First-principles data

Calculations on fluorine substituting for oxygen in amorphous InGaZnO4 with a low density of 5.53 g/cm³ with DD-PBE0 (remark: a learned potential made the glass; not checked against measurements; some of its traps are shallow in r2SCAN, and may ionise in a larger cell) yield a site-to-site variation (standard deviation) of the +1/-1 defect level of 0.27 eV.